crystal & space group & method & result \\
\hline
Bi$_2$CaNa$_4$ & I-42d & HSE06+D3 & calculated least direct gap 1.05 eV; density 4.64 g/cm³; energy above competing phases 111 meV/atom \\
AgCu$_3$O$_4$ & P4$_2$/m & r2SCAN+U & largest atomic moment 0.65 μB; magnetisation 0.00 T \\